the study of a defect in HSE06 (with r2SCAN+rVV10's lattice and size correction) gives H_{i} in orthorhombic Mo2SeS3 (space group Pnma) a donor level below the CBM (HSE06) of 0.39 eV, a HSE06 acceptor ionisation energy of the defect, measured from the top of the valence band of 1.19 eV, a HSE06 energy separation between the deepest defect level and the nearest band edge of 0.39 eV and a H⁺ interstitial formation energy at the valence band edge with respect to gas-phase H2 (HSE06 hybrid functional) of 1.28 eV.

r2SCAN meta-GGA gives tetragonal Pt4Cu4Al (space group I4/mmm) a ρ of 14.42 g/cm³, a decomposition energy (negative if stable) of 120 meV/atom, a cohesive energy (E_coh) of 4.97 eV per atom and a density of states at the Fermi level of 0.41 per eV per atom.

HSE06+D3 gives rhombohedral KGeP (space group R3m) a computed direct gap Eg^dir of 2.17 eV, a computed Eg (with SOC) of 1.41 eV, a ρ of 3.32 g/cm³ and a decomposition energy (negative if stable) of 9 meV/atom.

HSE06 hybrid DFT predicts that rhombohedral V2O3(SO4)2 (space group R32) has a computed band-gap energy of 1.7 eV.